Calculated properties

According to HSE, CdMgSeS (Pmm2) ((001) biaxial strain, ε = -1.5%) has a lowest zone-centre optic mode frequency (negative when imaginary) of 33.88 1/cm.